Computed values

crystal, symmetry, case, functional, result
BaSr2CaSe4, Cmmm, +1.5% biaxial strain in the (010) plane, DFT (r2SCAN), longest distance from Sr to its first shell of neighbours 3.191 Å; strain normal to the (010) plane -0.491 %
Al₄SrO₇, "C2/c, no. 15", +2% equibiaxial strain in (001), DFT (r2SCAN), longest distance from Sr to its first shell of neighbours 2.765 Å; strain normal to the (001) plane -1.298 %
Cu₂SrO₃, "Pmmn, no. 59", -, DFT (PBEsol), longest distance from Sr to its first shell of neighbours 2.624 Å
SrCuO2, Cmcm, at 5 GPa, DFT (r2SCAN), longest distance from Sr to its first shell of neighbours 2.614 Å; change in volume -4.861 %
Bi₂Sr₂O₇, "Imma, no. 74", -1% equibiaxial strain in (010), hybrid DFT (HSE06), longest distance from Sr to its first shell of neighbours 2.951 Å; strain normal to the (010) plane 0.887 %
SrO₂, "Immm, no. 71", at 10 GPa, hybrid DFT (HSE06), longest distance from Sr to its first shell of neighbours 2.496 Å; change in volume -9.511 %
SrBaO₄, "Cmmm, no. 65", +1% equibiaxial strain in (100), DFT (r2SCAN), longest distance from Sr to its first shell of neighbours 2.739 Å; strain normal to the (100) plane -0.524 %
HfLi₂Sr₂Se₅, "C2/m, no. 12", -1% equibiaxial strain in (001), hybrid DFT (HSE06), longest distance from Sr to its first shell of neighbours 3.310 Å; strain normal to the (001) plane 0.827 %